Calculated properties

Na(H₃PO₄)(H₂PO₄) [P2₁/c, No. 14], (100) surface, terminated by H over H and O, from the bulk band edges | HSE06 hybrid DFT | electron affinity: 1.6 eV
(110) B₂CS surface [I4̄2d, No. 122], terminated by B over CS, from the bulk band edges | r2SCAN meta-GGA | electron affinity: 3.7 eV
orthorhombic SrPbO3 [Pnma], (010) surface, ending in half a plane of O over SrO, from the bulk band edges | r2SCAN meta-GGA | electron affinity: 4.5 eV
(001) V₂P₄S₁₃ surface [P1̄, No. 2], terminated by S over S, from the bulk band edges | r²SCAN+rVV10 | electron affinity: 5.7 eV
(101) chalcopyrite AgInTe₂ surface, terminated by Te over In, Te and In, from the bulk band edges | r²SCAN+rVV10 | electron affinity: 4.7 eV
(011) Rb₂ZnI₄ surface [P2₁/m, No. 11], terminated by Rb over I, from the bulk band edges | r²SCAN+rVV10 | electron affinity: 2.1 eV
Sn₂O(CN₂) [Pccn, No. 56], (100) surface, terminated by a half-occupied layer of N over a half-occupied layer of C, Sn, a half-occupied layer of N and O, from the bulk band edges | HSE06 hybrid DFT | electron affinity: 3.4 eV
(101̄0) Cs₂S₂O₆ surface [P6₃mc, No. 186], terminated by Cs (out of CsS₂) over O, 2 O, 2 S (out of CsS₂) and 2 O, from the bulk band edges | r2SCAN meta-GGA | electron affinity: -0.3 eV
hematite (Fe₂O₃), (101̄1) surface, terminated by O over Fe, from the bulk band edges | r²SCAN+U | electron affinity: 4.5 eV [expt.: Fe2O3 (α, R-3c): electron affinity 4.5 eV]
(001) Sr₂RuO₅ surface [Pnma, No. 62], terminated by Sr over O, from the bulk band edges | HSE06 hybrid DFT | electron affinity: 2.9 eV
NaCaMn₂(HPO₄)₂(PO₄) [C2/c, No. 15], (110) surface, terminated by O over O and MnH₂O, from the bulk band edges | HSE06 hybrid DFT | electron affinity: 1.8 eV
(210) cubic ZnO₂ surface, terminated by a half-occupied layer of O over a half-occupied layer of Zn, a half-occupied layer of O, a half-occupied layer of O, a half-occupied layer of Zn, a half-occupied layer of O and O, from the bulk band edges | HSE06 hybrid DFT | electron affinity: 2.0 eV